compound & case & theory & remark & result \\
\hline
gas-phase reaction SiMe2(OH)2 → SiMe(OH)2 + Me & - & a collision-limit estimate on r²SCAN-D4//PBE0-D3(BJ) & not checked against measurements & upper-limit estimate of log10(k∞ / s⁻¹) at T = 200 °C -21.4; upper-limit estimate of log10(k∞ / s⁻¹) at T = 300 °C -14.4; upper-limit estimate of log10(k∞ / s⁻¹) at T = 400 °C -9.5 \\
InGaZnO4 (amorphous, low density, 5.53 g/cm³) & O atom (neighbours Ga at 1.83 Å (which has 4 O), In at 2.03 Å (6 O), In at 2.13 Å (5 O); 3.92 Å from the defect) at interstitial H (charge -1; as H on metal; nearest metals Ga at 1.5 Å, Ga at 2.5 Å, Ga at 2.6 Å, Zn at 3.2 Å and Ga at 3.4 Å) & r²SCAN ΔSCF & not checked against measurements; a learned potential made the glass; usually not the lowest form at this charge; includes a lasting rearrangement of the glass; without the cell's charged background, about 0.2 eV higher per unit of positive charge & O 1s XPS binding energy shift vs. the mean over O atoms in the defect-free film -0.29 eV \\
single gas-phase pair of neutral Mn and Se atoms & lowest-energy spin-unrestricted solution found & scalar-relativistic MP2 & less sure, as one determinant describes the pair poorly; unlike r2SCAN's & net number of unpaired spins at a separation of 1.1 Å 1 \\
gas-phase reaction Rh(MeCp)(chd) → Rh(chd) + MeCp & chd: 1,3-cyclohexadiene & PBE0-D3(BJ) & not checked against measurements; a structure keeps a stray imaginary mode & enthalpy of reaction at 298 K 432.2 kJ mol⁻¹; ΔS_rxn (298 K, 1 bar) 222 J/(mol K) \\
Si–Si bond cleavage in the silicon cluster model Si(SiH3)2(OH)-SiH3 by aqueous HO2⁻ with the O–O bond left intact & with 3 extra explicit water molecules and 1 M etchant, via an associative route & ωB97M-V/SMD//B3LYP-D4 & this method missed its lab check & ΔG of the product complex vs. separated reactants (25 °C) -85.1 kJ mol⁻¹ \\
Ni(CO)2⁺ formation via neutral loss of H2O from Ni(CO)2(OH2)⁺ in the gas phase & - & ωB97M-V//ωB97X-D3(BJ) & not checked against measurements; unsure, as CCSD(T) disagrees; the double hybrid and the other functionals disagree & dissociation energy at 0 K 1.24 eV \\
one Re adatom on free-standing monolayer h-BN with a tetravacancy (one N and its three neighbours removed) with O substituted at all 6 rim sites & at the saddle point for penetration through the sheet & r²SCAN+rVV10 & - & distortion energy of the sheet 0.27 eV \\
gas-phase dissociative ionization e⁻ + AsH2(NHMe) → AsH2⁺ + NHMe + 2 e⁻ & - & CCSD(T)//ωB97X-D3(BJ) & not checked against measurements & 0 K thermochemical threshold energy 11.86 eV \\